- AlVAs$_{2}$Br$_{2}$ in I$\bar{4}$m2: DFT (PBEsol) (remark: doubtful) calculated band gap 0.00 eV
- rock-salt MgSe in Fm-3m: DFT (r2SCAN) mean electronic relative permittivity 5.759; vs experiment: electronic permittivity = 5.95 (rock-salt)